r2SCAN+D3(BJ) gives a neutral missing copper atom (VCu) in Cu2PtC6N8H6 (P-3m1, no. 164) (vs. pure elements, 69 atoms/cell) a formation energy of 2.23 eV.

hybrid DFT (HSE06) predicts that a neutral missing scandium atom (VSc) in Ga5MoSc2 (I4mm, no. 107) (vs. pure elements, 32 atoms/cell) (remark: doubtful: it includes the strain energy of another functional's geometry) has a formation energy of 1.78 eV.

MACE-MPA-0 (machine-learned potential) predicts that a neutral native lithium interstitial (Li_i) in YLi2RbCl6 (R-3, no. 148) (vs. pure elements, 40 atoms/cell) has a formation energy of -0.65 eV.

mBEEF gives a neutral selenium-on-tellurium antisite (SeTe) in ordered PbSe0.75Te0.25 (I4/mmm, no. 139) (vs. pure elements, 32 atoms/cell) (remark: doubtful: it includes the strain energy of another functional's geometry) a formation energy of -0.36 eV.

DFT (LDA) predicts that neutral nitrogen at an interstitial site (N_i) in Zn4PdHf (P6/mmm, no. 191) (vs. pure elements, 36 atoms/cell) (remark: doubtful: it includes the strain energy of another functional's geometry) has a formation energy of -1.87 eV.

PET-MAD-S 1.6 (machine-learned potential) predicts that a neutral missing ruthenium atom (VRu) in RuPdSrGe2 (I-4m2, no. 119) (vs. pure elements, 25 atoms/cell) has a formation energy of 0.96 eV.

r2SCAN+rVV10 gives a neutral W-on-Nb antisite in NbWCo4 (P-3m1) (36-atom cell, from the pure elements) (remark: doubtful: it includes the strain energy of another functional's geometry) a formation energy of 0.54 eV.

DFT (r2SCAN) gives a neutral missing nitrogen atom (VN) (site 3 of 3) in Ti8N4O (P-4m2, no. 115) (vs. pure elements, 26 atoms/cell) a formation energy of 4.15 eV.

vdW-DF-cx predicts that a neutral Se vacancy in ZnCd3Se4 (P-43m) (32-atom cell, from the pure elements) (remark: doubtful: it includes the strain energy of another functional's geometry) has a formation energy of 2.60 eV.

DFT (LDA) predicts that a neutral missing tantalum atom (VTa) in Nb5TaAs2P4 (P1, no. 1) (vs. pure elements, 48 atoms/cell) (remark: doubtful: it includes the strain energy of another functional's geometry) has a formation energy of 4.75 eV.

r2SCAN-L gives a neutral missing palladium atom (VPd) (13-fold site) in ordered PdGa0.25Al0.75 (R3, no. 146) (vs. pure elements, 32 atoms/cell) (remark: doubtful: it includes the strain energy of another functional's geometry) a formation energy of 1.93 eV.

DFT (PBEsol) predicts that a neutral Cu vacancy in SrCu2SnSb2 (P-3m1) (24-atom cell, from the pure elements) has a formation energy of 0.13 eV.

DFT (r2SCAN) gives a neutral missing oxygen atom (VO) (site 3 of 3) in strontium iron niobate (P21/c, no. 14) (vs. pure elements, 40 atoms/cell) (remark: not the ground state) a formation energy of 4.53 eV.

hybrid DFT (HSE06) predicts that a neutral missing sulfur atom (VS) in SnSTe (I41md, no. 109) (vs. pure elements, 24 atoms/cell) (remark: doubtful: it includes the strain energy of another functional's geometry) has a formation energy of 0.77 eV.

MACE-MPA-0 (machine-learned potential) predicts that a neutral missing zirconium atom (VZr) in ordered ZrIn0.5Al0.5 (P4/mmm, no. 123) (vs. pure elements, 32 atoms/cell) has a formation energy of 1.87 eV.

r2SCAN+D3(BJ)-ATM gives a neutral missing indium atom (VIn) in InZr4SiC2 (P-6m2, no. 187) (vs. pure elements, 32 atoms/cell) a formation energy of 2.97 eV.

MACE-MPA-0+D3(BJ) (machine-learned potential) predicts that a neutral arsenic-on-gallium antisite (AsGa) (next to 2 As and 2 P) in Ga3PAs2 (C2221, no. 20) (vs. pure elements, 24 atoms/cell) has a formation energy of 1.73 eV.

hybrid DFT (HSE06) predicts that a neutral Nb-on-Al antisite in Sr3NbAl2O9 (P-3m1) (45-atom cell, from the pure elements) (remark: doubtful: it includes the strain energy of another functional's geometry) has a formation energy of -5.30 eV.

DFT (PBEsol) gives a neutral native cobalt interstitial (Co_i) in CuCoLa2C (P4/mmm, no. 123) (vs. pure elements, 30 atoms/cell) a formation energy of 0.65 eV.

DFT (PBEsol) predicts that a neutral zinc-on-mercury antisite (ZnHg) (site 1 of 2) in ordered Hg0.25Zn0.75S (R3m, no. 160) (vs. pure elements, 48 atoms/cell) has a formation energy of -1.50 eV.

DFT (PBEsol) predicts that a neutral missing manganese atom (VMn) in Rh6MnNb (P4/mmm, no. 123) (vs. pure elements, 32 atoms/cell) has a formation energy of 2.48 eV.

r2SCAN+D3(BJ) predicts that a neutral Te vacancy in Hf4S2Se5Te (Pm) (48-atom cell, from the pure elements) (remark: doubtful) has a formation energy of 2.79 eV.

rev-vdW-DF2 gives a neutral Ti-on-Al antisite (next to 8 Al and 4 Mo) in Ti2MoAl5 (P4/mmm) (32-atom cell, from the pure elements) (remark: doubtful: it includes the strain energy of another functional's geometry) a formation energy of -0.47 eV.

r2SCAN+rVV10 gives a neutral missing iron atom (VFe) (site 1 of 5) in strontium hexaferrite (SrM) (vs. pure elements, 64 atoms/cell) (remark: doubtful: it includes the strain energy of another functional's geometry) a formation energy of 3.88 eV.